First-principles data

h-boron nitride, vacancy-O pair (V_B–O_N), at the measured lattice, charge 0, spin 1, about C2v symmetry, nucleus: N with 3 B at 1.44 to 1.45 Å, 2.37 Å from the atom with the most spin, mean of 2 alike / PBEsol on HSE06 geometries / isotropic ¹⁴N hfcc: 6.14 MHz / dipolar hyperfine coupling T of ¹⁴N (A∥ = A_iso + 2T): 1.63 MHz / e²Qq/h (¹⁴N): -0.14 MHz / net unpaired spin inside the atomic Voronoi polyhedron: 0.050 electrons
bare wurtzite ZnO(10-10), recoil ejection of O from the surface, kick along the outward normal to the O atom, which has 4 O-Zn bonds to the surface and lies 0.99 Å below the highest atom, 1.34 nm² cell at 0 K / r2SCAN molecular dynamics (remark: not checked against measurements; from the kinematics of one elastic head-on hit from behind, so not a sputtering threshold) / lowest helium ion kinetic energy that can impart the threshold recoil: 12.2 eV / lowest neon ion kinetic energy that can impart the threshold recoil: 7.91 eV / lowest argon ion kinetic energy that can impart the threshold recoil: 9.56 eV / lowest krypton ion kinetic energy that can impart the threshold recoil: 14.5 eV / lowest xenon ion kinetic energy that can impart the threshold recoil: 20.2 eV / electron energy at which the maximum energy transfer T_max equals the threshold recoil energy: 54.1 keV
hexagonal molybdenum phosphide (P-6m2), isolated 3.02 nm thick (0001) slab, 19 atomic layers, both faces Mo-terminated, with 5.5 N atoms/nm² adsorbed in an ordered layer on the top face / DFT (r2SCAN) (remark: not checked against measurements) / adsorption energy per N atom relative to ½ N2 (negative = bound, no ZPE): -2.00 eV
(2×1) O/W(110) surface (1/2 ML O in 3-fold hollows) with an additional 10.6 adsorbed F per nm², reaction F(g) → F(surface), 1.13 nm² cell / rev-vdW-DF2//r2SCAN+rVV10 (remark: r2SCAN+rVV10 missed its lab check; a rebuilt layer, which a real surface needn't reach) / cumulative average reaction energy up to this coverage, starting from zero: -4.67 eV
cubic rhodium aluminide (Pm-3m), vacancy-mediated Mg diffusion, on Al's site, paired with a vacancy of Al / optB86b-vdW on r2SCAN geometries (remark: the same calculation in r2SCAN missed its lab check) / extrinsic diffusion activation energy (fixed vacancy concentration): 2.11 eV
amorphous indium zinc oxide with an atomic In:Zn ratio of 2:1, O atom (bonded to 3 In and 1 Zn at 1.98 to 2.22 Å), defect-free, quenched sample 4 / LAK on r2SCAN geometries (remark: such values missed their lab check; a learned potential made the glass) / ¹⁷O quadrupole coupling C_Q (eQV_zz/h): 0.56 MHz
(benzene)(1,3-cyclohexadiene)ruthenium adsorbed on bare Ru(0001), coverage 0.99 per nm², intact / r2SCAN+rVV10 (remark: partly dissociated, with a bond stretched by over 18%) / Bader net charge on the adsorbed molecule or its fragments: -0.42 e / ΔWF on adsorption: -1.41 eV
amorphous indium zinc oxide with an atomic In:Zn ratio of 1:1, O atom (bonded to 2 In and 2 Zn; 2.77 Å from the defect) at an O vacancy with one H 2.0 Å away (charge -1; as H on metal; the missing O was bonded to 1 In and 3 Zn; the metals nearest to the vacant site are In at 1.6 Å, Zn at 1.9 Å, Zn at 2.1 Å, Zn at 2.6 Å and Zn at 3.3 Å) / DFT (r2SCAN) (remark: such values missed their lab check; a learned potential made the glass; it may ionize in a larger cell; metals trap two of the electrons, and in HSE06 such forms are almost never as stable as charge +1; the sign means little, as η is near 1) / ¹⁷O quadrupole coupling C_Q (eQV_zz/h): 1.37 MHz / asymmetry parameter of the nuclear quadrupole interaction: 0.90
GaF3 (01-12) facet at its site of sixfold coordination, reaction Ga(acac)2* + F* → Ga vacancy + GaF(acac)2(g) at a top Ga atom (originally bonded to 6 F), 2.01 nm² cell / r2SCAN+rVV10 (remark: not checked against measurements; a state may be metastable) / E_des(etch product): 5.24 eV
amorphous gallium zinc oxide with an atomic Ga:Zn ratio of 1:2, O atom (bonded to 1 Ga and 2 Zn; 3.86 Å from the defect) at interstitial H (charge -1; as a hydroxyl; nearest metals Zn at 2.4 Å, Zn at 2.4 Å, Ga at 2.5 Å, Zn at 2.9 Å and Zn at 3.1 Å) / DFT (r2SCAN) (remark: not checked against measurements; a learned potential made the glass; metals trap two of the electrons, and in HSE06 such forms are almost never as stable as charge +1; includes a lasting rearrangement of the glass; without the cell's charged background, about 0.2 eV higher per unit of positive charge; with the core hole its sign may differ) / initial-state O 1s core-level shift (CLS) from the mean O binding energy in the defect-free film: -0.18 eV / O 1s binding energy shift without final-state effects, relative to the same atom in the absence of the defect: 0.06 eV
Hf0.5Zr0.5O2:(Sc,Cl) in the polar Pca2₁ phase, 6.25% cation-site Sc and 3.12% anion-site Cl, stress-free, one quasi-random Hf15Zr15Sc2O62Cl2 cell / r2SCAN+rVV10 (remark: not checked against measurements) / cell parameter a: 5.277 Å / unit-cell edge b: 5.065 Å / lattice parameter c: 5.087 Å
hexagonal hafnium diboride (P6/mmm), AlB2-type structure, in shear on (10-10) along [-12-10], other stresses relaxed / DFT (r2SCAN) / stored elastic energy under 1.4% shear deformation: 1.7 meV per atom / stored elastic energy under 3.5% shear deformation: 10.5 meV per atom / stored elastic energy under 7% shear deformation: 41.7 meV per atom / stored elastic energy under 10.5% shear deformation: 92.4 meV per atom / stored elastic energy under 14% shear deformation: 159.9 meV per atom / stored elastic energy under 17.5% shear deformation: 239.6 meV per atom
substitution of C5H10NO2S⁻ for H2O in aqueous [Fe(H2O)6]³⁺ to form [Fe(C5H11NO2S)(OH)(H2O)4]²⁺, ligand, in any protonation state: L-methioninate / r2SCAN-D4/SMD//B3LYP-D4 with 12 explicit outer waters (remark: the same calculation in ωB97M-V/SMD missed its lab check; the method's mean absolute error on like measurements is 2.9 log units) / log10 of the association constant at 25 °C: 9.9
a-SiO2 surface at a coverage of 4.1 OH/nm², band of the bend of OH bonded to Si (mixed with the motion of the slab's own bonds; the higher in wavenumber of 2 such; one mode per cell) at the reacting site before the step O-H* + SiPh(OMe)3 → O-SiPh(OMe)2* + MeOH, 1.5 nm² cell / DFT (PBEsol) (remark: such values missed their lab check in r2SCAN+rVV10; one small patch, and a learned potential made the glass; less sure, as it couples to atoms that were held) / ν̃_harm: 852 cm-1
clean Ir(111), band of the skeletal bend at Ti bonded to three Ir and three N (one mode per cell) at the reacting site after the step Ti(NMe2)4 → Ti(NMe2)3* + NMe2*, 1.0 nm² cell / r2SCAN+rVV10 (remark: not checked against measurements; the product may have lower forms) / IIR per cell (E ⊥ surface): 0.6 km/mol
interstitial Ni atom in hydrogenated amorphous silicon containing 10 at.% hydrogen, charge 0, mean over cells' lowest sites / HSE06 on r2SCAN geometries (remark: not checked against measurements; a learned potential made the glass; the glass settled further in some cells) / formation energy with μ_Ni set to the energy of an isolated Ni atom: -3.96 eV
zircon-type ZrSiO4, Al on the Si site (Al_Si), charge 0, spin 1/2, about Cs symmetry, nucleus: O with 1 Si at 1.63 Å and 2 Zr at 2.13 to 2.31 Å, 2.8 Å from the atom with the most spin, mean of 2 alike / DD-PBE0 on HSE06 geometries (remark: a lower, rearranged state exists) / isotropic ¹⁷O HFCC: -4.85 MHz / uniaxial hyperfine constant b of the oxygen-17 nucleus (A∥ = a + 2b): -5.19 MHz / ¹⁷O quadrupolar coupling constant CQ: 2.84 MHz / net unpaired spin inside the atomic Voronoi polyhedron: 0.027 electrons
bare (110) face of In0.5Ga0.5As, P atom (bonded to 3 H, and to Ga of the surface) of intact adsorbed PH3, coverage 0.69 per nm² / PBEsol ΔSCF on r2SCAN+rVV10 geometries (remark: its lab check passed, but had no case like this; the alloy is an ordered stand-in) / P 2p3/2 binding energy (referenced to the vacuum level of the adsorbate-free surface, calibrated to one measured line): 136.08 eV
Si(100)-(2×1), with one F on each dimer atom, one impact of a neutral 50 eV Ar atom, incident along the normal, aimed at a point 0.1 Å from the middle of the widest gap between the top atoms, on a line that passes 1.89 Å from Si 1.2 Å below the top and 0.15 Å from Si 2.5 Å below the top, slab at 0 K, at the moment of the greatest force on the projectile / RPBE on r2SCAN geometries (remark: not checked against measurements; one trajectory, not a mean) / relative potential energy (reference: substrate at rest, projectile far from the surface): 24.72 eV
clean MgO(100) after replacing O with 2 F at 11.4 nm⁻², recoil ejection of Mg from the surface, kick along the outward normal to the Mg atom, which has 5 Mg-F bonds to the surface and lies 0.45 Å below the highest atom, 1.41 nm² cell at 0 K, one trajectory after a recoil of 15.9 eV / r2SCAN molecular dynamics / mag. moment on the Mg (atomic spheres, 4.84 fs): 0.00 Bohr magnetons / mag. moment on the Mg (atomic spheres, 9.85 fs): 0.00 Bohr magnetons / mag. moment on the Mg (atomic spheres, 14.33 fs): 0.00 Bohr magnetons / mag. moment on the Mg (atomic spheres, 20.39 fs): 0.00 Bohr magnetons / mag. moment on the Mg (atomic spheres, 27.55 fs): 0.13 Bohr magnetons / mag. moment on the Mg (atomic spheres, 34.56 fs): 0.19 Bohr magnetons
atomic H on Si-terminated CoSi2(111) with 6.1 H per nm² preadsorbed, 1.49 nm² cell / optB88-vdW//rev-vdW-DF2 (remark: the same calculation in rev-vdW-DF2 missed its lab check on clean surfaces) / formation energy referenced to gas-phase H2: -0.29 eV
product complex in the Ru(SiCl3)F4 + SiCl3F silylation channel of the gas-phase RuF5 + Si2Cl6 reaction, quartet / ωB97X-D3(BJ) / distance between the Si and F atoms that become bonded in the reaction: 1.58 Å / Mayer bond order of the Si–F bond formed in the reaction: 1.14
vapor-phase protonolysis of Nb(N(CH3)2)5 with HI, yielding Nb(N(CH3)2)4I + HN(CH3)2 / PBE0-D3(BJ)//ωB97X-D3(BJ) (remark: the same calculation in ωB97M-V missed its lab check on transition metals' reaction enthalpies) / enthalpy of reaction at 298 K: -113.0 kJ/mol
amorphous Ga-Zn oxide (Ga:Zn = 2:1), H atom (neighbours Ga at 1.62 Å (which has 3 O), Ga at 1.75 Å (4 O); nearest O at 2.53 and 2.58 Å) at an O vacancy with one H 3.6 Å away (charge 0; as H on metal; the missing O was bonded to 2 Ga and 1 Zn; the metals nearest to the vacant site are Ga at 1.6 Å, Ga at 1.8 Å, Zn at 2.1 Å, Ga at 3.2 Å and Ga at 3.3 Å) / LAK on r2SCAN geometries (remark: a learned potential made the glass; this form is never the stable one in HSE06) / s-orbital spin population in the atom's PAW sphere: 0.000 electrons